Simulation summary

PdGaAl in F-43m by r2SCAN → interband part of Im ε(ω) at a photon energy of 3 eV 7.0, interband part of Im ε(ω) at a photon energy of 5 eV 4.4
YNi2RuGa4 in R-3m by r2SCAN → interband part of Im ε(ω) at a photon energy of 0.5 eV 22, interband part of Im ε(ω) at a photon energy of 0.75 eV 26, interband part of Im ε(ω) at a photon energy of 1 eV 34, interband part of Im ε(ω) at a photon energy of 1.25 eV 26, interband part of Im ε(ω) at a photon energy of 1.5 eV 24, interband part of Im ε(ω) at a photon energy of 2 eV 16